[r2SCAN+rVV10] ZrTaSe₂Te₂ in P3m1, No. 156: average DOS within approximately ±0.2 eV of the Fermi level = 0.502 states/eV per atom
[DFT-r2SCAN] Sn₂Si₃C₃ in Pm, No. 6, +0.5% (100) biaxial strain: average DOS within approximately ±0.2 eV of the Fermi level = 0.174 states/eV per atom, E_strained − E_unstrained = 0.450 meV per atom, average of the two in-plane principal stresses (tension taken as positive) = 0.941 GPa
[rev-vdW-DF2] HfTi₃Zr₄N₂ in Fmmm, No. 69: average DOS within approximately ±0.2 eV of the Fermi level = 0.964 states/eV per atom
[AM05] Ru₃AlNi₂ in P3m1, No. 156: average DOS within approximately ±0.2 eV of the Fermi level = 0.828 states/eV per atom
[MS1] Cu₃Sb in P6₃/mmc, No. 194: average DOS within approximately ±0.2 eV of the Fermi level = 0.252 states/eV per atom
[DFT-r2SCAN] Cu in Fm-3m, +5.4% shear strain between [001] and [110]: average DOS within approximately ±0.2 eV of the Fermi level = 0.285 states/eV per atom, mean carrier speed at the Fermi energy = 11.41 10⁵ m/s, direction-averaged Drude plasma frequency = 9.303 eV, product of resistivity and electron mean free path, averaged over directions = 6.537 10⁻¹⁶ Ω m², shearing stress = 5.025 GPa [experimental value: unstrained Cu (Fm-3m): plasma energy = 8.9 eV]
[DFT-PBEsol] Zr₂TiAl in Fm3̄m, No. 225: average DOS within approximately ±0.2 eV of the Fermi level = 1.275 states/eV per atom, mean carrier speed at the Fermi energy = 2.161 10⁵ m/s, spin polarization near the Fermi level = 16.93 %, maximum site-projected spin moment = 1.027 μB
[TASK] TiVRu2Si4 in P4/mmm, on the lattice of TiVNi2Si4: average DOS within approximately ±0.2 eV of the Fermi level = 0.498 states/eV per atom, spin polarization near the Fermi level = 8.58 %, maximum site-projected spin moment = 1.409 μB
[WC] TaWMoRh in P4mm, No. 99: average DOS within approximately ±0.2 eV of the Fermi level = 0.929 states/eV per atom, mean carrier speed at the Fermi energy = 3.385 10⁵ m/s
[DFT-r2SCAN] BaPt3Ag2 in P6/mmm: average DOS within approximately ±0.2 eV of the Fermi level = 0.298 states/eV per atom
[DFT-r2SCAN] LaYGaAl in F-43m: average DOS within approximately ±0.2 eV of the Fermi level = 0.388 states/eV per atom, mean carrier speed at the Fermi energy = 5.419 10⁵ m/s, direction-averaged Drude plasma frequency = 3.835 eV, product of resistivity and electron mean free path, averaged over directions = 22.40 10⁻¹⁶ Ω m²
[LDA (VWN)] W₃Rh in Pm3̄n, No. 223: average DOS within approximately ±0.2 eV of the Fermi level = 1.143 states/eV per atom
[vdW-DF3-opt2] Al₄N₃Sb in Pmm2, No. 25: average DOS within approximately ±0.2 eV of the Fermi level = 0.129 states/eV per atom
[HISS] TaAu₃ in P4/mmm, No. 123: average DOS within approximately ±0.2 eV of the Fermi level = 0.418 states/eV per atom, mean carrier speed at the Fermi energy = 8.054 10⁵ m/s
[r2SCAN+rVV10] NbS in P6̄m2, No. 187: average DOS within approximately ±0.2 eV of the Fermi level = 0.597 states/eV per atom, mean carrier speed at the Fermi energy = 5.793 10⁵ m/s
[DFT-HSE06] Zr₃Ir₂PdAl₃ in P6̄2m, No. 189: average DOS within approximately ±0.2 eV of the Fermi level = 0.375 states/eV per atom